* diamond cubic Si, C–Bi complex (C(Si)–Bi(Si)), charge 0, spin 1/2, about C3v symmetry, nucleus: Si with 4 Si at 2.35 to 2.36 Å, 8.14 Å from the atom with the most spin, mean of 3 alike: DFT-HSE06 (remark: the isotropic part lacks core polarization) isotropic ²⁹Si hyperfine coupling a -18.8 MHz, axial ²⁹Si hyperfine coupling b (A∥ = a + 2b) -1.24 MHz
* 3C-SiC (F-43m), B on C's site next to interstitial H, 3C polytype, charge +1, spin 1/2, about C2v symmetry, nucleus: Si with 1 H at 1.72 Å, 3 C at 1.84 to 1.89 Å and 1 B at 2.03 Å, 2.03 Å from the atom with the most spin, mean of 2 alike: r²SCAN on HSE06 geometries (remark: probably depends on the cell's size; the isotropic part lacks core polarization) isotropic ²⁹Si hyperfine coupling a 11.1 MHz, axial ²⁹Si hyperfine coupling b (A∥ = a + 2b) -0.42 MHz
* wurtzite AlN (P63mc), Si on Al's site next to a vacancy of N, charge -1, spin 1/2, about Cs symmetry, nucleus: Si with 3 N at 1.83 to 1.87 Å, part of the defect, 2.78 Å from the atom with the most spin: PBEsol on HSE06 geometries (remark: the isotropic part lacks core polarization) isotropic ²⁹Si hyperfine coupling a 22.6 MHz, axial ²⁹Si hyperfine coupling b (A∥ = a + 2b) -3.80 MHz
* α-quartz SiO₂ (P3₂21, trigonal), Cu–Sn complex (Cuᵢ–Sn(Si)), charge 0, spin 1/2, about C1 symmetry, nucleus: Si with 4 O at 1.59 to 1.62 Å, 3.21 Å from the atom with the most spin: DD-PBE0 on HSE06 geometries (remark: this charge is never the stable one; the isotropic part lacks core polarization) isotropic ²⁹Si hyperfine coupling a -1.84 MHz, axial ²⁹Si hyperfine coupling b (A∥ = a + 2b) -1.21 MHz
* beta-Si₃N₄, Rh substituting for Si (Rh(Si)), charge -1, spin 1, about C1 symmetry, nucleus: Si with 4 N at 1.66 to 1.76 Å, 2.91 Å from the atom with the most spin: DD-PBE0 on HSE06 geometries (remark: the isotropic part lacks core polarization) isotropic ²⁹Si hyperfine coupling a -3.80 MHz, axial ²⁹Si hyperfine coupling b (A∥ = a + 2b) 0.51 MHz
* zinc-blende Si₀.₅Ge₀.₅ (F4̄3m, cubic), Mn substituting for Si (Mn(Si)), an ordered alloy, charge -2, spin 5/2, about Td symmetry, nucleus: Si with 4 Ge at 2.39 to 2.40 Å, 7.88 Å from the atom with the most spin, mean of 12 alike: DD-PBE0 on HSE06 geometries (remark: the isotropic part lacks core polarization) isotropic ²⁹Si hyperfine coupling a -0.86 MHz, axial ²⁹Si hyperfine coupling b (A∥ = a + 2b) -0.15 MHz
* h-BN, Si–Mg complex (Si(B)–Mg(B)), at the measured lattice, charge +1, spin 1/2, about C1 symmetry, nucleus: Si with 4 N at 1.63 to 1.99 Å, part of the defect, 4.05 Å from the atom with the most spin: DD-PBE0 on HSE06 geometries (remark: the isotropic part lacks core polarization) isotropic ²⁹Si hyperfine coupling a -9.41 MHz, axial ²⁹Si hyperfine coupling b (A∥ = a + 2b) -2.33 MHz
* zircon-type HfSiO₄, vacancy–F complex (V(O)–F(O)), charge 0, spin 1/2, about Cs symmetry, nucleus: Si with 2 O at 1.69 Å, with the most spin: DFT-HSE06 (remark: this charge is never the stable one; the isotropic part lacks core polarization) isotropic ²⁹Si hyperfine coupling a -18.0 MHz, axial ²⁹Si hyperfine coupling b (A∥ = a + 2b) -58.4 MHz